CoFe, (110) film, about 10 Å thick, with Pt for the outermost Fe by PBEsol => density of states within about 0.2 eV of the Fermi level 0.914 states/eV per atom, spin polarisation near the Fermi level -55.07 %, largest spin moment on one atom 2.749 μB
(1 1 1) CoAl3 surface (No. 221), 6.5 Å thick layer by PBEsol => density of states within about 0.2 eV of the Fermi level 0.660 states/eV per atom
(0 0 1) Cu2MnSn surface (No. 63), 6.5 Å thick layer by PBEsol => density of states within about 0.2 eV of the Fermi level 0.541 states/eV per atom, largest spin moment on one atom 3.714 μB
TiSeTe (No. 156), 2D slab, layer count 1 by r²SCAN+rVV10 => density of states within about 0.2 eV of the Fermi level 0.387 states/eV per atom
Fe2PCl (P4mm) by LDA => density of states within about 0.2 eV of the Fermi level 0.732 states/eV per atom, mean Fermi velocity 2.324 10⁵ m/s, spin polarisation near the Fermi level -27.58 %, largest spin moment on one atom 2.011 μB
RuIr5 (C2/m), (010) surface, 16.2 Å film by r²SCAN => density of states within about 0.2 eV of the Fermi level 0.985 states/eV per atom
CsCl-type LiHg (Pm-3m), (110) surface, 11.5 Å film by PBEsol => density of states within about 0.2 eV of the Fermi level 0.387 states/eV per atom
(10-11) CoAl4 surface (No. 166), 7.3 Å thick layer by PW91 => density of states within about 0.2 eV of the Fermi level 0.619 states/eV per atom, spin polarisation near the Fermi level -10.84 %, largest spin moment on one atom 0.754 μB
HfTaSe4 (P2/m), sheet, 4 layers by LDA (remark: doubtful: the k-mesh, or the interpolation on it, may be too coarse) => density of states within about 0.2 eV of the Fermi level 0.394 states/eV per atom
1T-TaS2, 2D slab, N = 2 layers by PBE => density of states within about 0.2 eV of the Fermi level 0.480 states/eV per atom
(0 0 1) W2Mo surface (No. 139), 18.9 Å thick layer by PBEsol => density of states within about 0.2 eV of the Fermi level 0.791 states/eV per atom
(1 1 0) L21 Ni2MgSn surface, 8.6 Å thick layer by PBEsol => density of states within about 0.2 eV of the Fermi level 0.556 states/eV per atom
(1 0 0) SrAl4 surface (No. 139), 4.5 Å thick layer by PBE (remark: doubtful) => density of states within about 0.2 eV of the Fermi level 0.609 states/eV per atom
MoPt (No. 51) by PBE+rVV10L => density of states within about 0.2 eV of the Fermi level 0.709 states/eV per atom, mean Fermi velocity 3.787 10⁵ m/s
(11-20) NbAl surface (No. 187), 7.3 Å thick layer by PBE (remark: doubtful) => density of states within about 0.2 eV of the Fermi level 0.845 states/eV per atom
L12 PrPt3 by PBEsol => density of states within about 0.2 eV of the Fermi level 2.166 states/eV per atom, mean Fermi velocity 1.081 10⁵ m/s, spin polarisation near the Fermi level 85.72 %, largest spin moment on one atom 1.537 μB
(0 1 0) Pd2GeSi surface (No. 26), 12.5 Å thick layer by PBE => density of states within about 0.2 eV of the Fermi level 0.430 states/eV per atom
(1 0 0) RuNiAl3 surface (No. 107), 10.7 Å thick layer by r²SCAN => density of states within about 0.2 eV of the Fermi level 0.420 states/eV per atom
TiSi, (010) slab, thickness ~8 Å, W replacing the outermost Ti atoms by r²SCAN => density of states within about 0.2 eV of the Fermi level 0.618 states/eV per atom
(0 0 1) NbGe2 surface (No. 139), 17.0 Å thick layer by PBEsol => density of states within about 0.2 eV of the Fermi level 0.321 states/eV per atom
(1 0 0) GaAl2N2As surface (No. 119), 6.8 Å thick layer by r²SCAN => density of states within about 0.2 eV of the Fermi level 0.089 states/eV per atom
VNbSe4 (No. 10), 2D slab, layer count 1 by PBE+D3(BJ) (remark: doubtful: the k-mesh, or the interpolation on it, may be too coarse) => density of states within about 0.2 eV of the Fermi level 0.484 states/eV per atom, spin polarisation near the Fermi level -0.40 %
(0001) C40 VSi2 surface, 10.6 Å thick layer by PBE => density of states within about 0.2 eV of the Fermi level 0.609 states/eV per atom, spin polarisation near the Fermi level -6.27 %, largest spin moment on one atom 1.038 μB
AgAl (P-6m2) by PBEsol => density of states within about 0.2 eV of the Fermi level 0.247 states/eV per atom, mean Fermi velocity 10.16 10⁵ m/s
(1 1 0) MnFe2Ni3 surface (No. 47), 4.0 Å thick layer by PBEsol => density of states within about 0.2 eV of the Fermi level 0.879 states/eV per atom, spin polarisation near the Fermi level -56.13 %, largest spin moment on one atom 3.562 μB
Mo2CoS4 (No. 12) by BLYP => density of states within about 0.2 eV of the Fermi level 0.484 states/eV per atom
B2 RuAl by WC => density of states within about 0.2 eV of the Fermi level 0.787 states/eV per atom, mean Fermi velocity 5.624 10⁵ m/s
TaSe2 (No. 194), 2D slab, layer count 1 by PBE+D3(BJ) => density of states within about 0.2 eV of the Fermi level 0.803 states/eV per atom
(1 1 1) L12 TiPt3 surface (No. 221), 13.5 Å thick layer by r²SCAN => density of states within about 0.2 eV of the Fermi level 0.373 states/eV per atom
(1 0 0) ThCo2As2 surface (No. 129), 6.2 Å thick layer by PBEsol => density of states within about 0.2 eV of the Fermi level 0.946 states/eV per atom, spin polarisation near the Fermi level -2.65 %, largest spin moment on one atom 0.234 μB
AgCuSn (I4/mmm), (001) surface, 12.8 Å film by LDA (remark: doubtful) => density of states within about 0.2 eV of the Fermi level 0.346 states/eV per atom
Ti, (0001) slab, thickness ~12 Å, Nb replacing the outermost Ti atoms by PBEsol => density of states within about 0.2 eV of the Fermi level 1.033 states/eV per atom